First-principles data

We ran transition-state theory on HSE06-D3(BJ)//r²SCAN+rVV10 on the reaction [C2F3O2]* + HfCp(NMe2)3 → NMe2* + [C2F3O2]Hf(C5H5)(NMe2)2 (HfCp(NMe2)3 = (cyclopentadienyl)tris(dimethylamido)hafnium) at a full inhibitor layer of CF3COOH (bound by CF3COOH + NH2* → C2O2F3* + NH3; 3.4 per nm²), less one molecule per cell, on a-Si3N4 surface bearing 4.3 NH2 groups and 4.3 NH groups per nm² (1.16 nm² surface unit cell, gas-phase pressure of 10 Pa) (remark: not checked against measurements; a higher saddle may lie on the way; an unconfirmed saddle; its edge-sharing tetrahedra may be unusually reactive; one patch of a glass that a learned potential made; the slab has a lower form; with estimated vibrations) and found that its log10 of the site-normalized net reaction rate in s⁻¹ at 150 °C, with competing channels neglected is -38.0, its log10 of the site-normalized net reaction rate in s⁻¹ at 250 °C, with competing channels neglected is -31.9 and its log10 of the site-normalized net reaction rate in s⁻¹ at 350 °C, with competing channels neglected is -27.8. We ran transition-state theory on r²SCAN+rVV10 on the reaction O-H* + SiH(NMe2)3 → O-SiH(NMe2)2* + HNMe2 (SiH(NMe2)3 = tris(dimethylamino)silane) at a full inhibitor layer of (dimethylamino)trimethylsilane (bound by SiMe3(NMe2) + H* → SiC3H9* + C2H7N; 2.8 per nm²) on amorphous SiO2 with 4.1 OH per nm² (1.45 nm² cell, gas at 10 Pa) (remark: not checked against measurements; a higher saddle may lie on the way; an unconfirmed saddle; one patch of a glass that a learned potential made; the by-product is still bonded; the slab has a lower form; with estimated vibrations) and found that its log10 of the site-normalized net reaction rate in s⁻¹ at 150 °C, with competing channels neglected is -23.2, its log10 of the site-normalized net reaction rate in s⁻¹ at 250 °C, with competing channels neglected is -19.5 and its log10 of the site-normalized net reaction rate in s⁻¹ at 350 °C, with competing channels neglected is -16.9. We ran transition-state theory on rev-vdW-DF2//r²SCAN+rVV10 on the reaction SiMe3(NHSiMe3) → C6H18NSi2* + H* (by C-H scission; SiMe3(NHSiMe3) = hexamethyldisilazane) on clean (110) facet of W (1.13 nm² surface unit cell, gas-phase pressure of 10 Pa) (remark: this method missed its lab check on sticking probabilities; assumes that the H is carried off) and found that its log10 of the site-normalized net reaction rate in s⁻¹ at 150 °C, with competing channels neglected is 3.6, its log10 of the site-normalized net reaction rate in s⁻¹ at 250 °C, with competing channels neglected is 2.4, its log10 of the site-normalized net reaction rate in s⁻¹ at 350 °C, with competing channels neglected is 1.5 and its log10 of the site-normalized net reaction rate in s⁻¹ at 450 °C, with competing channels neglected is 0.9. When the reaction HfCp(NMe2)3 → Hf(C5H5)(NMe2)2* + NMe2* (HfCp(NMe2)3 = (cyclopentadienyl)tris(dimethylamido)hafnium) at a full inhibitor layer of N,N-dimethylaniline (bound by PhNMe2 → C8H10N* + ½ H2; 1.9 per nm²) on bare Ru(0001) (1.57 nm² cell, gas at 10 Pa) is calculated with transition-state theory on rev-vdW-DF2//r²SCAN+rVV10 (remark: not checked against measurements; from a constrained structure, not a true saddle; the final products' energy is unknown; the inhibitors move aside, over an unknown barrier; with estimated vibrations), the log10 of the site-normalized net reaction rate in s⁻¹ at 150 °C, with competing channels neglected is -34.5, the log10 of the site-normalized net reaction rate in s⁻¹ at 250 °C, with competing channels neglected is -29.3 and the log10 of the site-normalized net reaction rate in s⁻¹ at 350 °C, with competing channels neglected is -25.7. When the reaction O-H* + MoO2Cl2 → O-MoO2Cl* + HCl at a full inhibitor layer of butyltrihydroxysilane (bound by Si(nBu)(OH)3 + OH* → SiC4H11O3* + H2O; 3.6 per nm²), less one molecule per cell, on amorphous Al2O3 with 7.2 OH per nm² (1.11 nm² cell, gas at 10 Pa) is calculated with transition-state theory on r²SCAN+rVV10 (remark: not checked against measurements; an unconfirmed saddle; one patch of a glass that a learned potential made; the separated products may be too high; the slab has a lower form; with estimated vibrations), the log10 of the site-normalized net reaction rate in s⁻¹ at 250 °C, with competing channels neglected is 4.2, the log10 of the site-normalized net reaction rate in s⁻¹ at 400 °C, with competing channels neglected is 4.1 and the log10 of the site-normalized net reaction rate in s⁻¹ at 550 °C, with competing channels neglected is 3.9. We ran transition-state theory on r²SCAN+rVV10 on the reaction MoO2Cl2 → MoO2Cl* + Cl* at a full inhibitor layer of ethanol (bound by EtOH → C2H5O* + ½ H2; 4.7 per nm²), less one molecule per cell, on clean (111) facet of Cu (1.48 nm² surface unit cell, gas-phase pressure of 10 Pa) (remark: not checked against measurements; the inhibitors move aside, over an unknown barrier; the product can fall back, so it assumes a further step that takes 1 s; with estimated vibrations) and found that its log10 of the site-normalized net reaction rate in s⁻¹ at 250 °C, with competing channels neglected is 1.0, its log10 of the site-normalized net reaction rate in s⁻¹ at 400 °C, with competing channels neglected is 0.7 and its log10 of the site-normalized net reaction rate in s⁻¹ at 550 °C, with competing channels neglected is -1.4. When the reaction C5H9O2* + H* → tBuCOOH at a full inhibitor layer of pivalic acid (bound by tBuCOOH + OH* → C5H9O2* + H2O; 3.3 per nm²) on a-HfO2 (6.7 OH/nm²) (surface cell area 1.19 nm²) is calculated with transition-state theory on rev-vdW-DF2//r²SCAN+rVV10 (remark: r2SCAN+rVV10 missed its lab check on layers' densities and losses; from a constrained structure, not a true saddle; one patch of a glass that a learned potential made; with estimated vibrations), the log10 of the site-normalized net reaction rate in s⁻¹ at 150 °C, with competing channels neglected is -5.2, the log10 of the site-normalized net reaction rate in s⁻¹ at 250 °C, with competing channels neglected is -0.6, the log10 of the site-normalized net reaction rate in s⁻¹ at 350 °C, with competing channels neglected is 2.5 and the log10 of the site-normalized net reaction rate in s⁻¹ at 450 °C, with competing channels neglected is 4.7. When the reaction MoO2Cl2 → MoOCl2* + O* at a full inhibitor layer of 1-hexyne (bound by BuCCH → C6H9* + ½ H2; 5.9 per nm²) on bare Mo(110) (1.54 nm² cell, gas at 10 Pa) is calculated with transition-state theory on rev-vdW-DF2//r²SCAN+rVV10 (remark: not checked against measurements; from a constrained structure, not a true saddle; the inhibitors move aside, over an unknown barrier; the top may be a constrained point on the way into the layer; with estimated vibrations), the log10 of the site-normalized net reaction rate in s⁻¹ at 250 °C, with competing channels neglected is -24.7, the log10 of the site-normalized net reaction rate in s⁻¹ at 400 °C, with competing channels neglected is -19.3 and the log10 of the site-normalized net reaction rate in s⁻¹ at 550 °C, with competing channels neglected is -15.8.